First-principles data

We ran r2SCAN+rVV10 on Fddd TiSi2(111) on P63/m Si3N4(10-10), fit 2 and found that its minimum distance across the interface d_min is 1.73 angstrom and its dipole potential step across the interface is -0.492 eV. We ran r2SCAN+rVV10 with HSE06 band edges on I4/mmm BaO2(001) on F-43m BP(110) and found that its valence band step from BP to BaO₂ is -0.0910 eV and its conduction band step from BP to BaO₂ is 1.82 eV.